Computed values

crystal  space group  system  functional  result
Mg2HfO4  No. 12  (100) surface plane, film 15.8 angstroms in thickness  HSE06  calculated bandgap energy 5.58 eV
Pd5AgZn4  No. 123  -  PBEsol  second-order elastic constant C33 188.0 GPa; second-order elastic constant C44 88.25 GPa; Hill-averaged Poisson ratio 0.345; speed of sound (longitudinal, polycrystalline) 4.748 km s⁻¹; polycrystalline shear wave velocity 2.311 km s⁻¹; θ_D from elastic constants 320.2 K
Li2PbMnCl6  R-3  -  HSE06  calculated bandgap energy 4.30 eV
U2W  No. 139  (100) surface plane, film 6.8 angstroms in thickness  r2SCAN  WF 3.56 eV